Computed values

r2SCAN+DMFT at 600 K with a fixed double counting, paramagnetic run on La3Ni2In3 (C2/m, no. 12) finished: paramagnet's gap by DMFT = 0.0 eV, mass enhancement by DMFT = 1.07, largest instantaneous local moment along one axis by DMFT = 0.98 μB, paramagnet's largest lasting local moment along one axis by DMFT = 0.05 μB
r2SCAN+DMFT at 600 K with a fixed double counting, paramagnetic run on Mn2FeAl (Imm2, no. 44) finished: paramagnet's gap by DMFT = 0.0 eV, largest instantaneous local moment along one axis by DMFT = 2.80 μB
r2SCAN+DMFT at 600 K with a fixed double counting, paramagnetic run on Pt4Si (P4/nmm, no. 129) finished: paramagnet's gap by DMFT = 0.0 eV, mass enhancement by DMFT = 1.09, instantaneous local moment by DMFT = 0.913 μB, lasting local moment by DMFT = 0.06 μB
r2SCAN+DMFT at 600 K with a fixed double counting, paramagnetic run on Li2Co5GeB2 (P4/mbm, no. 127), double counting: fixed, bands: r2scan, kelvin: 600 finished: paramagnet's gap by DMFT = 0.0 eV, mass enhancement by DMFT = 1.49, lasting local moment by DMFT = 0.21 μB, instantaneous local moment by DMFT = 1.369 μB
r2SCAN+DMFT at 600 K with a fixed double counting, paramagnetic run on Hf3Ir2In3 (P-62m) finished: paramagnet's gap by DMFT = 0.0 eV, mass enhancement by DMFT = 1.04, electronic heat capacity coefficient γ by DMFT, per formula unit = 6.4 mJ/(mol K²), largest instantaneous local moment along one axis by DMFT = 1.30 μB, paramagnet's largest lasting local moment along one axis by DMFT = 0.06 μB
r2SCAN+DMFT at 600 K with a fixed double counting, paramagnetic run on D019 Ti3Al finished: paramagnet's gap by DMFT = 0.0 eV, mass enhancement by DMFT = 1.20, electronic heat capacity coefficient γ by DMFT, per formula unit = 6.3 mJ/(mol K²), instantaneous local moment by DMFT = 1.638 μB, lasting local moment by DMFT = 0.12 μB [measured: band gap = 0 eV (metallic, no gap)]
r2SCAN+DMFT at 600 K with a fixed double counting, paramagnetic run on La12Co6Cu (Im-3, no. 204) finished: paramagnet's gap by DMFT = 0.0 eV, mass enhancement by DMFT = 1.12, electronic heat capacity coefficient γ by DMFT, per formula unit = 53.8 mJ/(mol K²), largest instantaneous local moment along one axis by DMFT = 1.41 μB, paramagnet's largest lasting local moment along one axis by DMFT = 0.12 μB
r2SCAN+DMFT at 600 K with a fixed double counting, paramagnetic run on Co2AlGe (Fm-3m) finished: paramagnet's gap by DMFT = 0.0 eV, instantaneous local moment by DMFT = 1.315 μB, lasting local moment by DMFT = 0.32 μB